Calculated properties

Sc2Se3 in C2/c, (10-1) surface, ending in Sc2Se3 over Sc2Se3, from the bulk band edges; hybrid DFT (HSE06); conduction band minimum below the vacuum level 4.33 eV